Simulation summary

Co4PtNi in P-6m2
functional: PBEsol
energy of formation: 0.04 eV per atom

C12H16Cl2AgN4O2 in P-1, No. 2
functional: HSE06+D3(BJ)
volume: 10.2 Å³ per atom